First-principles data

α-cristobalite SiO2(101) with 4.9 single silanols per nm², reaction O-B(OEt)2* + H2O → O-B(OH)(OEt)* + EtOH (co-reactant's ligand exchange; following O-H* + B(OEt)3 → O-B(OEt)2* + EtOH; the grafted B is bonded to one O of the surface), 1.63 nm² cell / r2SCAN+rVV10 / TS bond length of the new B-O bond: 1.55 Å / H-O distance at the transition state (a bond that the reaction forms, shorter of two): 1.13 Å / H-O distance at the transition state (a bond that the reaction forms, longer of two): 1.30 Å / transition-state O-H bond length, shorter of the two bonds broken: 1.13 Å / transition-state O-H bond length, longer of the two bonds broken: 1.32 Å / TS bond length of the scissile B-O bond: 1.59 Å